Calculated properties

## Au2ZnAl2 (space group Pmmn, no. 59), (102) slab
r2SCAN meta-GGA results
E_surf: 0.96 J/m2

## CaY2O2 (space group I4/mmm, no. 139)
DFT (PBEsol) results
crystallographic density Dx: 3.26 g/cm^3
energy above the convex hull of competing phases: 77 meV per atom
density of states at the Fermi level: 0.73 per eV per atom

## BiCu3Se4 (space group I-42m, no. 121)
r2SCAN meta-GGA results
mean free path above which phonons carry half of the heat at 300 K (Boltzmann transport, r²SCAN): 30.8 nm
four-phonon scattering rate of heat-carrying phonons normalized to their total rate at 300 K (Boltzmann equation, r2SCAN functional): 12.8 %

## Li5Cu(PO4)2 (space group Pm), temperature: 300
HSE06 hybrid DFT results
lattice thermal conductivity (LTC) along the highest-LTC direction, HSE06-BTE, 300 K: 3.85 W/(m K)
average isotopically pure lattice thermal conductivity at 300 K (BTE, HSE06): 3.53 W/(m K)
4-phonon scattering normalised by total scattering for heat-transporting modes at 300 K (phonon Boltzmann equation, HSE06 hybrid DFT): 13.5 %
Λ50 at 300 K (phonon BTE, HSE06): 31.9 nm
phonon thermal conductivity along a at 300 K from the BTE with HSE06 force constants: 3.81 W/(m K)
lattice thermal conductivity κb at 300 K from HSE06 BTE calculations: 3.38 W/(m K)

## Cu2BeGeTe4 (space group I-4), (110) surface
r2SCAN+rVV10 results
remark: may be polar
E_surf: 0.60 J/m2

## LuOF (space group P21/c)
r2SCAN meta-GGA results
atomic volume: 13.3 Å^3/atom

## As2Se5 (space group Fdd2), (111) surface
r2SCAN+rVV10 results
remark: may be polar
E_surf: 0.32 J/m2

## CaCr2O(PO4)2 (space group Pnma, no. 62)
r2SCAN+U results
compression modulus: 109 GPa

## In2AsP (space group P-4m2, no. 115)
B3LYP results
calculated Eg (direct): 0.66 eV
calculated E_gap with SO coupling: 0.57 eV
crystallographic density Dx: 4.93 g/cm^3
energy above the convex hull of competing phases: 7 meV per atom

## MnInAlS4 (space group Pnma, no. 62)
r2SCAN meta-GGA results
min. optical phonon freq.: 51 cm^-1

## Na2ZnPtO4 (space group P2/c), (10-1) surface
r2SCAN meta-GGA results
E_surf: 1.06 J/m2

## MgSn2O5 (space group Cmcm)
harmonic phonons in HSE06 (as a correction to r2SCAN's) results
HSE06 mean phonon frequency ⟨ω⟩: 379 cm^-1
HSE06 zero-point energy: 70.5 meV per atom
lowest phonon frequency at cell-doubling wavevectors (HSE06, negative if imaginary): 57 cm^-1
maximum phonon frequency (HSE06): 776 cm^-1
one-dimensional root-mean-square displacement of oxygen at 0 K (HSE06): 0.0555 angstrom
HSE06 mean force constant of O: 234 N/m

## orthorhombic DyMnO3
r2SCAN+U results
remark: 4f moments left out
highest magnetic moment on any atom: 3.34 μB
magnetic polarization J: 0.82 T
energy advantage of parallel spin alignment over the best alternative arrangement: 4 meV per magnetic atom

## Bi3InSe6 (space group R3m, no. 160)
HSE06 with spin-orbit coupling where it matters, at 300 K results
density of states effective mass of holes calculated with the HSE06 hybrid functional: 0.35 m_e

## LaZrPd6 (space group P4/mmm, no. 123)
r2SCAN meta-GGA results
majority-minus-minority spin polarisation of the current: 0.00 %
smallest principal plasma frequency: 3.60 eV
maximum plasma frequency over all directions: 3.85 eV
ρλ: 26.1 10⁻¹⁶ Ω m²
minimum ρλ over the transport axes: 24.0 10⁻¹⁶ Ω m²
highest ρλ among the transport axes: 31.4 10⁻¹⁶ Ω m²

## CrAs (space group P6_3/mmc, no. 194), (11-23) slab
r2SCAN meta-GGA results
E_surf: 1.38 J/m2